[r²SCAN] IrBa3O5 (space group Immm): average QTAIM charge of Ba = 1.52 e, average QTAIM charge of Ir = 1.68 e, average QTAIM charge of O = -1.25 e